Calculated properties

| Formula | Space group | System | Functional | Result |
|---|---|---|---|---|
| Hf<sub>2</sub>VTiN<sub>4</sub> | Pmm2 | at the lattice parameters of Hf<sub>2</sub>ZrTiN<sub>4</sub> | PBEsol+DMFT | long-time d-shell moment in the paramagnet (maximum over sites) 1.995 μB; largest instantaneous d-shell magnetic moment 2.455 μB |
| CsLiCdF<sub>6</sub> | P312 | - | r²SCAN | electronic DOS in a window of about ±0.2 eV centered on the Fermi energy 1.083 states/eV per atom |